Computed values

[DFT (r2SCAN)] amorphous gallium zinc oxide with an atomic Ga:Zn ratio of 1:1, Zn atom (bonded to 3 O and 1 H; to 4 O without the defect; 1.84 Å from the defect) at an O vacancy holding one H (charge -1; as H on metal; the missing O was bonded to 2 Ga and 2 Zn; nearest metals Ga at 1.7 Å, Zn at 2.1 Å, Ga at 2.3 Å, Zn at 2.4 Å and Zn at 2.8 Å) (remark: such values missed their lab check; a learned potential made the glass; it may ionize in a larger cell; metals trap two of the electrons): zinc-67 quadrupolar coupling C_Q = 27.3 MHz, EFG asymmetry parameter η = 0.53
[DFT (r2SCAN)] amorphous gallium zinc oxide with an atomic Ga:Zn ratio of 1:5, Zn atom (bonded to 4 O; 3.18 Å from the defect) at interstitial H (charge -1; as H on metal; nearest metals Zn at 1.7 Å, Ga at 1.8 Å, Zn at 2.2 Å, Zn at 3.0 Å and Zn at 3.1 Å) (remark: such values missed their lab check; a learned potential made the glass; usually not the lowest form at this charge): zinc-67 quadrupolar coupling C_Q = 18.7 MHz, EFG asymmetry parameter η = 0.59
[HSE06 on r²SCAN geometries] amorphous indium zinc oxide with an atomic In:Zn ratio of 1:3, Zn atom (bonded to 4 O; 2.64 Å from the defect) at interstitial H (charge -1; as a hydroxyl; nearest metals Zn at 2.5 Å, Zn at 2.6 Å, Zn at 2.7 Å, Zn at 2.7 Å and Zn at 2.8 Å) (remark: such values missed their lab check; a learned potential made the glass; it may ionize in a larger cell; metals trap two of the electrons, and in HSE06 such forms are almost never as stable as charge +1; includes a lasting rearrangement of the glass): zinc-67 quadrupolar coupling C_Q = 15.0 MHz
[HSE06 on r²SCAN geometries] amorphous gallium zinc oxide with an atomic Ga:Zn ratio of 1:2, Zn atom (bonded to 4 O; 3.63 Å from the defect) at an O vacancy holding two H (charge 0; as two H on metals; the missing O was bonded to 1 Ga and 3 Zn; nearest metals Ga at 1.7 Å, Zn at 2.2 Å, Zn at 2.4 Å, Zn at 2.5 Å and Zn at 3.3 Å) (remark: such values missed their lab check; a learned potential made the glass; includes a lasting rearrangement of the glass): zinc-67 quadrupolar coupling C_Q = -11.7 MHz
[DFT (r2SCAN)] amorphous indium zinc oxide with an atomic In:Zn ratio of 1:2, Zn atom (neighbours O at 1.89, 2.01, 2.02 and 2.03 Å; nearest metal Zn at 2.72 Å; 2.65 Å from the defect) at an O vacancy (charge +2; the missing O was bonded to 1 In and 3 Zn; nearest metals Zn at 1.9 Å, Zn at 2.3 Å, In at 2.3 Å, Zn at 2.6 Å and Zn at 2.9 Å) (remark: such values missed their lab check; a learned potential made the glass): zinc-67 quadrupolar coupling C_Q = 32.0 MHz, EFG asymmetry parameter η = 0.45
[LAK on r²SCAN geometries] amorphous indium zinc oxide with an atomic In:Zn ratio of 1:5, Zn atom (bonded to 4 O; 2.64 Å from the defect) at an O vacancy with one H 2.3 Å away (charge -1; as H on metal; the missing O was bonded to 1 In and 4 Zn; the metals nearest to the vacant site are Zn at 1.5 Å, Zn at 1.7 Å, Zn at 2.0 Å, Zn at 2.4 Å and In at 2.4 Å) (remark: such values missed their lab check; a learned potential made the glass; it may ionize in a larger cell; metals trap two of the electrons, and in HSE06 such forms are almost never as stable as charge +1; the sign means little, as η is near 1): zinc-67 quadrupolar coupling C_Q = 18.6 MHz
[HSE06 on r²SCAN geometries] amorphous multicomponent oxide with In, Ga and Zn cations in a mole ratio of 1:4:1, Zn atom (neighbours O at 1.88, 1.93, 2.07 and 2.08 Å; nearest metal Ga at 2.85 Å; 2.22 Å from the defect) at an O vacancy (charge +2; the missing O was bonded to 1 In, 2 Ga and 1 Zn; nearest metals Ga at 1.9 Å, Zn at 2.2 Å, In at 2.3 Å, Ga at 2.4 Å and Ga at 3.5 Å) (remark: such values missed their lab check; a learned potential made the glass; includes a lasting rearrangement of the glass): zinc-67 quadrupolar coupling C_Q = 37.4 MHz, EFG asymmetry parameter η = 0.52
[HSE06 on r²SCAN geometries] amorphous multicomponent oxide with In, Ga and Zn cations in a mole ratio of 1:1:4, Zn atom (bonded to 4 O at 1.97 to 2.01 Å), defect-free, quenched sample 5 (remark: such values missed their lab check; a learned potential made the glass): zinc-67 quadrupolar coupling C_Q = -11.6 MHz
[HSE06 on r²SCAN geometries] amorphous multicomponent oxide with In, Ga and Zn cations in a mole ratio of 1:2:1, Zn atom (bonded to 4 O; 2.75 Å from the defect) at an O vacancy with one H 3.5 Å away (charge -1; as H on metal; the missing O was bonded to 1 In and 2 Ga; the metals nearest to the vacant site are In at 1.5 Å, Ga at 1.7 Å, In at 2.6 Å, Ga at 2.9 Å and Ga at 3.2 Å) (remark: such values missed their lab check; a learned potential made the glass; metals trap two of the electrons, and in HSE06 such forms are almost never as stable as charge +1): zinc-67 quadrupolar coupling C_Q = 24.6 MHz
[DFT (r2SCAN)] amorphous InGaZnO4 with a low mass density of 4.75 g cm⁻³, Zn atom (bonded to 3 O and 1 H; to 4 O without the defect; 1.90 Å from the defect) at an O vacancy holding two H (charge 0; as two H on metals; the missing O was bonded to 1 In and 3 Zn; nearest metals Zn at 1.8 Å, In at 1.9 Å, Zn at 2.0 Å, Zn at 3.2 Å and Zn at 3.2 Å) (remark: such values missed their lab check; a learned potential made the glass; includes a lasting rearrangement of the glass): zinc-67 quadrupolar coupling C_Q = -41.2 MHz, EFG asymmetry parameter η = 0.61
[LAK on r²SCAN geometries] amorphous indium zinc oxide with an atomic In:Zn ratio of 1:1, Zn atom (neighbours O at 1.97, 2.04 and 2.04 Å; H at 1.58 Å; nearest metal Zn at 2.76 Å; 1.58 Å from the defect) at an O vacancy holding one H (charge -1; as H on metal; the missing O was bonded to 1 In and 2 Zn; nearest metals Zn at 1.8 Å, In at 2.4 Å, Zn at 2.4 Å, In at 3.4 Å and Zn at 3.7 Å) (remark: such values missed their lab check; a learned potential made the glass; it may ionize in a larger cell; metals trap two of the electrons, and in HSE06 such forms are almost never as stable as charge +1): zinc-67 quadrupolar coupling C_Q = -23.7 MHz, EFG asymmetry parameter η = 0.08
[DFT (r2SCAN)] amorphous In-Ga-Zn oxide (In:Ga:Zn = 2:1:3), Zn atom (bonded to 4 O at 1.96 to 2.02 Å), defect-free, quenched sample 3 (remark: such values missed their lab check; a learned potential made the glass): zinc-67 quadrupolar coupling C_Q = 21.4 MHz, EFG asymmetry parameter η = 0.19